ε-InSe (P-6m2), Ru substituting for Se (site 1 of 2), 1 in 16; PET-OMat-S (machine-learned potential) (remark: doubtful: it includes the strain energy of another functional's geometry); substitution energy 4.3 eV
ZrNbSn2Te7Se (Pm); r2SCAN+D3(BJ); calculated band gap 0.0 eV
SrMg2InGe (I4mm), (100) surface, slab thickness = 6.8 Å; DFT (LDA); density of states within about 0.2 eV of the Fermi level 0.386 states/eV per atom
PbSbO2I (P21/m); DFT-r2SCAN (remark: doubtful); hole mass (harmonic mean over directions) 1.202 m_e
CePt4B (P6/mmm); DFT-r2SCAN; density of states within about 0.4 eV of the Fermi level 0.685 states/eV per atom; spin polarisation near the Fermi level 51.65 %; largest spin moment on one atom 0.909 μB
SrCo2Ga2, (100) film, thickness ≈ 10 Å, Cd substituted for the outermost Ga; DFT-r2SCAN (remark: doubtful); work function 3.8 eV
CoNi4Cu5 (C2/m), (100) surface, slab thickness = 18.6 Å; DFT-PBEsol; work function 4.6 eV
Ta4Nb5 (P-3m1), (10-10) surface, 8.0 Å film; HISS; density of states within about 0.2 eV of the Fermi level 0.936 states/eV per atom
Hf3ZrS2Se6 (Cm), neutral selenium vacancy (VSe) (site 1 of 4), 36-atom cell, μ_i = μ_i(pure element); HSE06+D3(BJ) (remark: doubtful: it includes the strain energy of another functional's geometry); formation energy 4.1 eV
YZrAs (P4/nmm), (100) surface, slab thickness = 8.1 Å; vdW-DF-cx; work function 3.7 eV
Zr2TaSe2S3Te (Cm); r2SCAN+D3(BJ); volume 24 Å³ per atom
Ba2Ti2O5 (P4/mmm), neutral antisite barium on the titanium sublattice (BaTi), 36-atom supercell; DFT-HSE06; density of states within about 0.4 eV of the Fermi level 0.233 states/eV per atom
HfNi2Si2 (I4/mmm); DFT-r2SCAN; lattice constant a 3.722 Å; lattice constant c 9.606 Å
Zr6Al2P (P-62m), (10-10) surface, 13.0 Å film; DFT-HSE06; density of states within about 0.2 eV of the Fermi level 0.696 states/eV per atom
Ta7NbN6 (C2/m); DFT-HSE06; volume 12 Å³ per atom
CoPt3Ni2 (C2/m), (010) surface, slab thickness = 8.0 Å; DFT-HSE06; work function 4.5 eV
Ag2CuAsO4 (P1), gold atom occupying a silver lattice site (AuAg) (8-fold site), substituted fraction x = 1/10; DFT-r2SCAN; substitution energy 1.2 eV
ZrAgAl (P6_3/mmc); PET-MAD-S 1.6 (machine-learned potential); bulk modulus 104 GPa
silicon dioxide (SiO2) (C2/m), lithium atom occupying a silicon lattice site (LiSi) (site 1 of 2), substituted fraction x = 1/12; DFT-r2SCAN; net spin moment of the cell 0.999 μB; largest spin moment on one atom 0.365 μB
NbWCo4 (P-3m1), Zr substituting for Nb, 1 in 6; r2SCAN+SOC; density of states within about 0.4 eV of the Fermi level 1.415 states/eV per atom
Sr2AgO2Br (R-3m); DFT-HSE06; calculated smallest direct gap 4.399 eV
La2Pd2Pb (P4/mbm), nickel atom occupying a palladium lattice site (NiPd), substituted fraction x = 1/12; DFT-HSE06; substitution energy 1.3 eV
Ba2PtPdGa6 (R-3m); rev-vdW-DF2; density of states within about 0.4 eV of the Fermi level 0.310 states/eV per atom
Ba4Rh2AuZn (P-6m2), neutral antisite zinc on the gold sublattice (ZnAu), 32-atom supercell; BEEF-vdW; density of states within about 0.4 eV of the Fermi level 0.774 states/eV per atom
MgMn2F6 (R-3), (0001) surface, slab thickness = 10.1 Å; LDA+U; electron affinity 3.9 eV
scheelite-type SrMoO4 (I41/a), Ir substituting for Sr, 1 in 4; vdW-DF-cx (remark: doubtful: it includes the strain energy of another functional's geometry); substitution energy 9.9 eV
TaNbVW (F-43m), (110) surface, slab thickness = 11.2 Å; DFT-r2SCAN; work function 4.7 eV
MgCd2S3 (Cmc2_1), (100) surface, slab thickness = 18.4 Å; rVV10; ionization potential 6.4 eV
MnZnGa4O8 (F-43m); DFT-r2SCAN; net magnetic moment 0.4 μB per atom
SbH4Br (P4/nmm); vdW-DF3-opt2; shear modulus (Hill average) 10.66 GPa; Young's modulus (Hill average) 27.31 GPa; elastic constant C11 34.69 GPa; elastic constant C12 8.45 GPa; elastic constant C13 17.40 GPa; elastic constant C33 32.88 GPa
Ni2Ge (P63/mmc); DFT-r2SCAN; density of states within about 0.4 eV of the Fermi level 0.546 states/eV per atom
Re2SSeTe2, sheet; HISS (remark: doubtful: the cell isn't fully relaxed); ionization potential 5.7 eV